Calculated properties

formula  space group  system  theory  Li atoms taken up per formula unit
GdV(BO3)2  R-3  element: Li  the filling of voids (a learned potential's choice of filling)  1